With optB88-vdW, we obtain for ZrPt2Se3Te3 (space group P3m1, trigonal) a formation energy of -0.53 eV/atom.
With r2SCAN, we obtain for RbK3Ga4H4 (space group Pm) a formation energy of -0.24 eV/atom.
With WC, we obtain for Sc4C3 (space group I-43d, cubic) ((110)-plane biaxial strain: -2.4%, cell clamped out of plane) (remark: doubtful: the gap is so narrow that the bands may be crossed or inverted) a calculated smallest direct gap of 0.134 eV.
Calculations on RbKCsP (space group P63mc) with PBEsol (remark: without LO-TO splitting) yield a highest zone-center phonon frequency of 175 cm-1.
Calculations on MnCo2Ni9 (space group P4/mmm, tetragonal) (at a pressure of 4 GPa) with PBEsol (remark: doubtful) yield a density of states within about 0.4 eV of the Fermi level of 1.245 states/eV per atom.
Calculations on ZrMoWO8 (space group Cm) (at 3 GPa) with PBEsol (remark: doubtful) yield a mean electron effective mass of 1.09 m_e.
Calculations on Ce2Se2BrCl (space group P-4m2) with HSE12s yield a net magnetic moment of 0.33 μB/atom.
With r2SCAN+D3(BJ), we obtain for Li2MgCuF6 (space group P4/mmm, tetragonal) a density of states within about 0.2 eV of the Fermi level of 0.113 states/eV per atom, a spin polarisation near the Fermi level of -100 % and a largest spin moment on one atom of 0.773 μB.
With LDA, we obtain for YNiAl3 (space group Pnma, orthorhombic) a calculated band gap of 0.00 eV.
With LC-ωPBE, we obtain for HgMgSeTe (space group Pmn2_1, orthorhombic) a calculated smallest direct gap of 5.729 eV.
Calculations on Hf3Zr5Zn2 (space group Amm2) with PET-OMat-S (machine-learned potential) (remark: without LO-TO splitting) yield a highest zone-center phonon frequency of 186 cm-1.
With HSE06, we obtain for Cs2NaBi (space group P6_3/mmc, hexagonal) a density of 4.247 g/cm³, a mean distance to the nearest neighbour of 3.701 Å, a lattice constant a of 5.911 Å, a lattice constant c of 12.86 Å and a mean distance from the Cs site to its 11 nearest neighbours of 4.071 Å.